Calculated properties

(110) full-Heusler Fe₂TiSi surface by RPBE (remark: on (110), next to Fe, Si and Ti) -> dissociative chemisorption energy of N₂ with fragments on neighbouring sites at the RPBE level -1.60 eV
Pu3InN (Pm-3m), (111) surface by RPBE (remark: on (111), next to In and Pu) -> dissociative chemisorption energy of N₂ with fragments on neighbouring sites at the RPBE level -1.92 eV
ThScGe4 (Amm2), (102) surface by RPBE (remark: on the second side of (102), next to Ge, Sc and Th) -> dissociative chemisorption energy of N₂ with fragments on neighbouring sites at the RPBE level -0.92 eV
(041) orthorhombic La-Rh-Au compound La₂Rh₂Au surface (Cmmm) by RPBE (remark: on (041), next to Au, La and Rh) -> dissociative chemisorption energy of N₂ with fragments on neighbouring sites at the RPBE level 0.81 eV